Simulation summary

In2 Se1 Te1 in P63mc / r2SCAN+D3(BJ) / me* 0.10 m0
H2 Mo1 O6 Si1 in R-3 / PBE / me* 1.29 m0